Simulation summary

| Crystal | Symmetry | System | Theory | Result |
|---|---|---|---|---|
| CaTlSbCl<sub>6</sub>(11-20) slab | P312 | thickness t = 14.0 Å | GGA-PBEsol | ionization potential 6.59 eV |
| CoRuCu10 | Cm | - | GGA-PBEsol | average volume per atom 11.5 A^3/atom |
| NiCuAl3 | R3m | (11-20) surface, 6.9 Å film | r2SCAN+rVV10 | surface formation energy 1.63 J m⁻² |
| Ba<sub>5</sub>Mg<sub>4</sub>In<sub>4</sub>(101) slab | C2/m | thickness t = 14.1 Å | AM05 | theoretical band gap 0.00 eV |